Simulation summary

In<sub>2</sub>AlAs<sub>3</sub> [No. 119], fixed In<sub>2</sub>AlP<sub>3</sub> cell by GGA-PBEsol → mean distance to the closest neighbouring atom 2.460 Å, ⟨d⟩ from the As site to its 4 NNs 2.486 Å
ZrIr<sub>3</sub> [No. 221], fixed TaIr<sub>3</sub> cell by GGA-PBEsol → mean distance to the closest neighbouring atom 2.745 Å, ⟨d⟩ from the Zr site to its 12 NNs 2.745 Å
CuPt-ordered InAlP2 [R3m], on the lattice of InGaP2 by GGA-PBEsol → mean distance to the closest neighbouring atom 2.405 Å, ⟨d⟩ from the Al site to its 4 NNs 2.401 Å
YGa2 [P6/mmm], on the lattice of YSi2 by GGA-PBEsol → mean distance to the closest neighbouring atom 2.584 Å, ⟨d⟩ from the Ga site to its 3 NNs 2.351 Å